Crystal; System; Method; Remark; ¹⁷O quadrupole coupling C_Q (eQV_zz/h) [MHz]
non-crystalline InGaZnO4 formed by cooling at 270 kelvin per picosecond; O atom (bonded to 1 In, 1 Ga and 2 Zn at 1.83 to 2.18 Å), quenched structure 2, no defects; HSE06 on r2SCAN geometries; "such values missed their lab check; a learned potential made the glass"; 3.00